Calculated properties

Crystal, Symmetry, Case, Functional, Remark, Result, experimental value
LiPd4AuAl2, No. 166, -, PET-OMat-S (machine-learned potential), without LO-TO splitting, highest Γ-point phonon frequency 450 cm^-1, -
YSc2N3, No. 10, -, LDA, doubtful: it includes the strain energy of another functional's geometry, formation energy -2.2 eV per atom, -
ZrPtGe, F-43m, at 4 GPa, PBEsol, without LO-TO splitting, highest Γ-point phonon frequency 223 cm^-1, -
La3TaO7, No. 65, (001) in-plane biaxial strain of -1%, MACE-MPA-0 (machine-learned potential), -, cell volume per atom 15 Å³ per atom, -
SrNi2Ge2, I4/mmm, -, PET-OMAD-S (machine-learned potential), -, cell volume per atom 17 Å³ per atom, -
SbAsN2, -, "sheet, +2.25% biaxial strain in its plane", PBE, -, ionisation energy 4.8 eV, -
MoSeTe, No. 187, "(0001) biaxial strain, ε_∥ = -3%, ε_⊥ = 0", rev-vdW-DF2, -, ⟨d_NN⟩ 2.619 Å; distance from molybdenum to the closest atom in its first coordination shell 2.541 Å; longest Mo–neighbour distance in the first coordination sphere 2.697 Å, -
KRb3Ni2O4, No. 38, "(001) biaxial strain, ε_∥ = +2.4%, ε_⊥ = 0", SevenNet-l3i5 (machine-learned potential), -, "E_strain 4.101 meV per atom; average in-plane normal stress (+ tensile, − compressive) 1.114 GPa", -
Na2Li2OSe, R3m, -, PBEsol, -, cell volume per atom 17 Å³ per atom, -
HfTi3Si4, Pmmm, -1% uniaxial strain along [010], PET-OMAD-S (machine-learned potential), -, cell volume per atom 15 Å³ per atom, -
SnPb2CGe2, No. 119, -, LAK, -, electronic DOS in a window of about ±0.2 eV centered on the Fermi energy 0.255 states/eV per atom, -
TiSiC2, P63mc, -1.5% uniaxial strain along [1-100], PBE, -, lattice constant a 3.203 Å; c lattice constant 10.47 Å; volumetric mass density 3.534 g cm⁻³; ⟨d_NN⟩ 1.919 Å; distance from carbon to the closest atom in its first coordination shell 1.887 Å; longest C–neighbour distance in the first coordination sphere 2.121 Å, -
KBr, No. 221, -, PBE, -, formation energy -1.8 eV per atom, "KBr (Fm-3m): formation enthalpy -393.8 kJ/mol (single crystal, 298.15 K, solution calorimetry)"
HfZrO4, P-4m2, +2% uniaxial strain along [110], PBEsol, -, static dielectric constant κ 83, "Hf0.5Zr0.5O2 (alloy): static permittivity 61 (10 nm film, 1 kHz, zero bias, oxygen-deficient (0.1 s ozone dose), mixed orthorhombic/tetragonal, small-signal capacitance)"
HfSnO4, No. 115, -, PBEsol, without LO-TO splitting, highest Γ-point phonon frequency 679 cm^-1, -
CaHfS3, No. 156, -, PET-MAD-S 1.6 (machine-learned potential), doubtful: it relaxed to a cell whose proportions differ from the given one's by over 8%, lowest Γ-point phonon frequency excluding acoustic modes (imaginary reported as negative) 95.88 cm^-1, -
Cu2Al2Se3Te, No. 5, -, PBE, -, distance from aluminum to the closest atom in its first coordination shell 2.436 Å; longest Al–neighbour distance in the first coordination sphere 2.625 Å, -
CuIn3, No. 194, -, PBEsol, -, lattice constant a 6.804 Å; c lattice constant 4.363 Å; volumetric mass density 7.748 g cm⁻³; ⟨d_NN⟩ 2.831 Å, -
TaNiP, No. 62, -, PBE, -, cell volume per atom 13 Å³ per atom, -
WNbO4, No. 187, (0001) in-plane biaxial strain of -1%, PBE+D3(BJ), -, theoretical E_g 0.0 eV, -
CuSn4, No. 68, -, PET-MAD-S 1.6 (machine-learned potential), doubtful, cell volume per atom 25 Å³ per atom, -
ordered WS1.5Se0.5, No. 156, -, HSE06, -, theoretical E_g (direct) 1.985 eV, -
CdZnS2, P3m1, -, LDA, without LO-TO splitting, highest Γ-point phonon frequency 341 cm^-1, -
RuNi4Si10, No. 71, -, PBE, -, electronic DOS in a window of about ±0.4 eV centered on the Fermi energy 0.222 states/eV per atom, -
ordered In0.5Al0.5N, No. 156, "ε_[0001] = +1%, uniaxial", PBE, -, cell volume per atom 13 Å³ per atom, -
Cs2PbGeI6, P4/mmm, -, HSE03, -, theoretical E_g 1.2 eV, -
CsCl-type ScAl, -, -, PBEsol, -, C44 95.29 GPa; Poisson's ratio from the Hill-averaged bulk and shear moduli 0.270, -
WC-type VN, -, "under uniaxial strain of +3% in the [1-100] direction, other dimensions fixed", SevenNet-l3i5 (machine-learned potential), -, "E_strain 13.50 meV per atom; σ (uniaxial, tension positive) 16.30 GPa", -
HfGe3Se6S2, -, two-dimensional crystal, r2SCAN, -, workfunction 5.9 eV, -
PtAu4, No. 71, -, SevenNet-l3i5 (machine-learned potential), -, formation energy 0.0 eV per atom, -
Sc2BN3, No. 12, -, LDA, -, volumetric mass density 3.981 g cm⁻³; ⟨d_NN⟩ 1.887 Å; lattice constant a 10.23 Å; cell length b 2.910 Å; c lattice constant 8.917 Å; conventional-cell β 116.2 deg, -
LaYRu4Sb4, No. 12, -, PBE, -, distance from ruthenium to the closest atom in its first coordination shell 2.564 Å; longest Ru–neighbour distance in the first coordination sphere 2.596 Å, -